At the r²SCAN level, Cs3 Ga1 Se3 in P21/c shows an optical dielectric constant calculated with r2SCAN of 3.84.

At the r²SCAN level, Cu5Au4Al in P-1 shows an adsorption energy E_ads of F at the r2SCAN level of -1.216 eV.

At the r²SCAN level, Ca3 Ge3 Pd1 in Cmcm shows an E_form of -0.75 eV/atom.

At the r²SCAN level, epsilon-Ag2V4O11 in C2/m shows a calculated direct gap Eg^dir of 1.00 eV.

According to r²SCAN, Nb1 O48 Pb15 Zr16 in P1 has a D_calc of 7.74 g/cm³ and a cohesive energy per atom of 6.15 eV/atom.

According to the study of adsorption in HSE06 (starting from r²SCAN+rVV10's structures), the (112) surface plane of ordered MgSe0.5S0.5 in P-4m2 has a ΔE_H* (HSE06) of 1.97 eV.

At the r²SCAN level, MgRuO4 in Cmcm shows a G-modulus of 35 GPa and a modulus of elasticity in tension of 87 GPa.

According to r²SCAN, the (100) surface of GdNiSi2 in Cmcm has a workfunction of 4.20 eV.